Simulation summary

HfO2 (Pca21), complex formed by hydrogen at an interstitial site and aluminum replacing hafnium, charge +1, spin 1/2, about C1 symmetry, nucleus: Hf with 7 O at 2.04 to 2.23 Å, 2.04 Å from the atom with the most spin by DD-PBE0 on HSE06 geometries (remark: a lower, rearranged state exists; the electron may be partly the host's own; the isotropic part lacks core polarization) -> ¹⁷⁷Hf isotropic hyperfine parameter a_iso -24.9 MHz, axial part (A∥ − A_iso)/2 of the ¹⁷⁷Hf hyperfine tensor 0.61 MHz